Formula  Case  Theory  Remark  Result
am-InGaZnO4  Zn atom (bonded to 3 O; 3.16 Å from the defect) at an O vacancy with one H 3.5 Å away (charge -1; as H on metal; the missing O was bonded to 3 In and 1 Zn; the metals nearest to the vacant site are Zn at 1.5 Å, Zn at 1.7 Å, Zn at 1.8 Å, Zn at 2.4 Å and Zn at 3.2 Å)  DFT-r2SCAN  such values missed their lab check; a learned potential made the glass; metals trap two of the electrons, and in HSE06 such forms are almost never as stable as charge +1; includes a lasting rearrangement of the glass  electric quadrupole interaction constant C_Q(⁶⁷Zn) 50.6 MHz; EFG asymmetry parameter η 0.10
a-InGaZnO (In:Ga:Zn = 1:3:6)  Zn atom (bonded to 4 O; 3.10 Å from the defect) at interstitial H (charge -1; as H on metal; nearest metals Zn at 1.6 Å, Zn at 1.8 Å, Ga at 2.5 Å, Zn at 3.1 Å and In at 3.2 Å)  HSE06 on r2SCAN geometries  such values missed their lab check; a learned potential made the glass; usually not the lowest form at this charge  electric quadrupole interaction constant C_Q(⁶⁷Zn) 16.6 MHz
amorphous In-Zn oxide (In:Zn = 1:3)  Zn atom (bonded to 4 O; 3.66 Å from the defect) at an O vacancy holding one H (charge -1; as H on metal; the missing O was bonded to 1 In and 3 Zn; nearest metals Zn at 1.5 Å, Zn at 1.9 Å, In at 2.2 Å, Zn at 2.7 Å and Zn at 2.9 Å)  HSE06 on r2SCAN geometries  such values missed their lab check; a learned potential made the glass; it may ionize in a larger cell; metals trap two of the electrons, and in HSE06 such forms are almost never as stable as charge +1  electric quadrupole interaction constant C_Q(⁶⁷Zn) 23.5 MHz
amorphous In-Zn oxide (In:Zn = 1:2)  Zn atom (bonded to 5 O; 2.62 Å from the defect) at interstitial H (charge +1; as a hydroxyl; nearest metals Zn at 2.5 Å, In at 2.6 Å, Zn at 2.6 Å, Zn at 2.6 Å and In at 3.0 Å)  LAK on r2SCAN geometries  such values missed their lab check; a learned potential made the glass; includes a lasting rearrangement of the glass  electric quadrupole interaction constant C_Q(⁶⁷Zn) 16.8 MHz
a-InGaZnO (In:Ga:Zn = 1:4:1)  Zn atom (bonded to 4 O; 3.84 Å from the defect) at an O vacancy with one H 2.0 Å away (charge -1; as H on metal; the missing O was bonded to 1 In and 2 Ga; the metals nearest to the vacant site are Ga at 1.5 Å, In at 1.6 Å, Ga at 2.3 Å, Ga at 3.3 Å and Zn at 3.6 Å)  DFT-r2SCAN  such values missed their lab check; a learned potential made the glass; metals trap two of the electrons, and in HSE06 such forms are almost never as stable as charge +1  electric quadrupole interaction constant C_Q(⁶⁷Zn) 29.3 MHz; EFG asymmetry parameter η 0.73
amorphous oxide of Ga and Zn in the atomic ratio 1:5  Zn atom (bonded to 4 O; 3.77 Å from the defect) at an O vacancy holding one H (charge +1; as H on metal; the missing O was bonded to 5 Zn; nearest metals Zn at 2.1 Å, Zn at 2.1 Å, Zn at 2.4 Å, Zn at 2.4 Å and Zn at 2.8 Å)  DFT-r2SCAN  such values missed their lab check; a learned potential made the glass  electric quadrupole interaction constant C_Q(⁶⁷Zn) -19.2 MHz; EFG asymmetry parameter η 0.76
amorphous oxide of Ga and Zn in the atomic ratio 1:2  Zn atom (bonded to 5 O at 1.97 to 2.47 Å), non-defective cell, melt-quench realization 4  LAK on r2SCAN geometries  such values missed their lab check; a learned potential made the glass  electric quadrupole interaction constant C_Q(⁶⁷Zn) 17.9 MHz
amorphous Ga-Zn oxide (Ga:Zn = 5:1)  Zn atom (bonded to 6 O at 2.05 to 2.42 Å), defect-free, quenched sample 6  LAK on r2SCAN geometries  such values missed their lab check; a learned potential made the glass  electric quadrupole interaction constant C_Q(⁶⁷Zn) 11.0 MHz
amorphous oxide of In and Zn in the atomic ratio 1:5  Zn atom (bonded to 4 O; 3.92 Å from the defect) at interstitial H (charge -1; as H on metal; nearest metals In at 1.8 Å, Zn at 2.7 Å, In at 2.8 Å, Zn at 2.9 Å and Zn at 2.9 Å)  LAK on r2SCAN geometries  such values missed their lab check; a learned potential made the glass; usually not the lowest form at this charge; includes a lasting rearrangement of the glass  electric quadrupole interaction constant C_Q(⁶⁷Zn) -20.4 MHz
a-InGaZnO (In:Ga:Zn = 1:3:2)  Zn atom (bonded to 5 O; 2.50 Å from the defect) at an O vacancy holding two H (charge +2; as one H on metal and a hydroxyl; the missing O was bonded to 2 Ga and 2 Zn; nearest metals Zn at 1.5 Å, Ga at 1.9 Å, Zn at 2.2 Å, Ga at 2.3 Å and Ga at 3.3 Å)  DFT-r2SCAN  such values missed their lab check; a learned potential made the glass  electric quadrupole interaction constant C_Q(⁶⁷Zn) -14.9 MHz; EFG asymmetry parameter η 0.76
amorphous oxide of Ga and Zn in the atomic ratio 2:1  Zn atom (bonded to 3 O and 1 H; to 4 O without the defect; 1.71 Å from the defect) at an O vacancy holding one H (charge +1; as H on metal; the missing O was bonded to 2 Ga and 1 Zn; nearest metals Ga at 1.7 Å, Zn at 1.8 Å, Ga at 3.0 Å, Zn at 3.3 Å and Ga at 3.5 Å)  HSE06 on r2SCAN geometries  such values missed their lab check; a learned potential made the glass  electric quadrupole interaction constant C_Q(⁶⁷Zn) 14.1 MHz
amorphous oxide of In and Zn in the atomic ratio 2:1  Zn atom (bonded to 4 O; 3.01 Å from the defect) at interstitial H (charge -1; as H on metal; nearest metals In at 1.8 Å, Zn at 2.2 Å, Zn at 2.5 Å, In at 2.7 Å and In at 3.0 Å)  DFT-r2SCAN  such values missed their lab check; a learned potential made the glass; usually not the lowest form at this charge; includes a lasting rearrangement of the glass  electric quadrupole interaction constant C_Q(⁶⁷Zn) 23.6 MHz; EFG asymmetry parameter η 0.61
a-InGaZnO (In:Ga:Zn = 4:1:1)  Zn atom (bonded to 4 O and 1 H; to 4 O without the defect; 1.96 Å from the defect) at interstitial H (charge -1; as H on metal; nearest metals In at 1.8 Å, Zn at 2.0 Å, In at 2.6 Å, Ga at 3.0 Å and Ga at 3.2 Å)  DFT-r2SCAN  such values missed their lab check; a learned potential made the glass; usually not the lowest form at this charge  electric quadrupole interaction constant C_Q(⁶⁷Zn) 21.9 MHz; EFG asymmetry parameter η 0.25
a-InGaZnO (In:Ga:Zn = 1:2:1)  Zn atom (bonded to 5 O at 1.99 to 2.14 Å), non-defective cell, melt-quench realization 5  LAK on r2SCAN geometries  such values missed their lab check; a learned potential made the glass  electric quadrupole interaction constant C_Q(⁶⁷Zn) 19.2 MHz
amorphous In-Ga-Zn oxide (In:Ga:Zn = 3:2:1)  Zn atom (bonded to 4 O at 1.94 to 2.12 Å), defect-free, quenched sample 3  r2SCAN with semicore states  such values missed their lab check; a learned potential made the glass; the sign means little, as η is near 1  electric quadrupole interaction constant C_Q(⁶⁷Zn) -25.8 MHz
a-InGaZnO (In:Ga:Zn = 2:3:1)  Zn atom (bonded to 5 O; 3.63 Å from the defect) at interstitial H (charge +1; as a hydroxyl; nearest metals Ga at 2.6 Å, Zn at 2.6 Å, In at 2.7 Å, In at 2.7 Å and In at 2.7 Å)  HSE06 on r2SCAN geometries  such values missed their lab check; a learned potential made the glass; the structure isn't a minimum in HSE06; includes a lasting rearrangement of the glass  electric quadrupole interaction constant C_Q(⁶⁷Zn) -39.1 MHz